Simulation summary

When Dy2Si2O7 in P-1 is calculated with r2SCAN shifted to the HSE06 gap, the principal refractive index at 589 nm (axis inclined 34° to c) is 1.78, the index of refraction at 589 nm along a principal axis tilted 18° from b is 1.79 and the n(589 nm) at 38° from the a axis is 1.81.

When PbI2 in P63mc, #186 is calculated with r2SCAN+rVV10 shifted to the HSE06 gap, the refractive index at 589 nm (E ⊥ c) is 2.68 and the refractive index along the c axis at 589 nm is 2.62. As measured, PbI2 (P-3m1) has a refractive index of 2.8 (at 589 nm, in the basal plane) and a refractive index of 2.13 (at 589 nm, along c).

We ran r2SCAN+U+rVV10 shifted to the HSE06 gap on RbTi2Cl7 in P21/m and found that its n(589 nm) at 30° from the a axis is 1.83, its principal refractive index at 589 nm (axis inclined 31° to c) is 1.95 and its b-axis refractive index at 589 nm is 1.96.

We ran r2SCAN shifted to the HSE06 gap on Tl2RuW3O12 in C2/m, #12 and found that its b-axis refractive index at 589 nm is 2.46, its n(589 nm) at 46° from the a axis is 2.53 and its principal refractive index at 589 nm (axis inclined 11° to c) is 2.80.

We ran r2SCAN+rVV10 shifted to the HSE06 gap on RaMnS2 in Cmcm, #63 and found that its a-axis refractive index at 589 nm is 2.40, its b-axis refractive index at 589 nm is 2.42 and its refractive index along the c axis at 589 nm is 2.39.

We ran r2SCAN+rVV10 shifted to the HSE06 gap on C14H10O4 in P2/c, #13 and found that its b-axis refractive index at 589 nm is 1.61, its a-axis refractive index at 589 nm is 1.97 and its index of refraction at 589 nm for light polarized perpendicular to the ab-plane is 2.09.

We ran r2SCAN shifted to the HSE06 gap on Mg2Ti3O8 in P63mc, #186 and found that its refractive index at 589 nm (E ⊥ c) is 2.24 and its refractive index along the c axis at 589 nm is 1.98.

When CsAgBi2O4 in C2/m, #12 is calculated with r2SCAN+rVV10 shifted to the HSE06 gap, the principal refractive index at 589 nm (axis inclined 36° to c) is 2.11, the n(589 nm) at 47° from the a axis is 2.20 and the b-axis refractive index at 589 nm is 2.33.

When KMnBi in P4/nmm is calculated with r2SCAN+rVV10 shifted to the HSE06 gap, the refractive index at 589 nm (E ⊥ c) is 3.89 and the refractive index along the c axis at 589 nm is 3.56.

We ran r2SCAN shifted to the HSE06 gap on Rb2MgNp3O12 in R-3m, #166 and found that its refractive index at 589 nm (E ⊥ c) is 2.06 and its refractive index along the c axis at 589 nm is 1.96.

When MgV2O4 in Cm, #8 is calculated with r2SCAN+U shifted to the HSE06 gap, the principal refractive index at 589 nm (axis inclined 51° to c) is 2.08, the n(589 nm) at 16° from the a axis is 2.16 and the b-axis refractive index at 589 nm is 2.24.

We ran r2SCAN+U shifted to the HSE06 gap on Dy2Mo2O7 in I41/a, #88 and found that its refractive index at 589 nm (E ⊥ c) is 2.29 and its refractive index along the c axis at 589 nm is 2.32.